| crystal | system | theory | remark | result |
|---|---|---|---|---|
| a free-standing (011) film of 3 cation layers cut from monoclinic (P21/c) HfO2 | bare | LDA on r2SCAN+rVV10 geometries | not checked against measurements | surface energy (mean of both faces) 1.99 J/m2; energy relative to the bulk monoclinic (P21/c) phase 1546.2 meV per cation; magnitude of the difference between its faces' vacuum levels 0.60 eV |
| slab model of the orthorhombic Pca21 Hf0.5Zr0.5O2 (101) surface (free-standing, 12 cation layers) | polar along c, Hf and Zr ordered in alternate layers, positive face carrying 1 extra OH⁻ and negative face 1 extra H⁺ per 37 Å² | r2SCAN+rVV10 | not checked against measurements | surface energy (mean of both faces, relative to the crystal and free H2O at 0 K) 1.47 J/m2; energy relative to the bulk monoclinic (P21/c) phase and free H2O at 0 K 319.8 meV per cation; energy of the crystal that it was cut from relative to the bulk monoclinic (P21/c) phase 38.7 meV per cation; energy change from the bare film (per pair of charges put on the faces, taking up H2O, negative if favorable) -3.942 eV |
| slab model of the orthorhombic Pca21 ZrO2 (100) surface (free-standing, 8 cation layers) | c as the polar axis, unpassivated | HSE06 on r2SCAN+rVV10 geometries | not checked against measurements | surface energy (mean of both faces) 1.38 J/m2; energy relative to the bulk monoclinic (P21/c) phase 339.7 meV per cation; energy of the crystal that it was cut from relative to the bulk monoclinic (P21/c) phase 62.7 meV per cation; magnitude of the difference between its faces' vacuum levels 0.00 eV |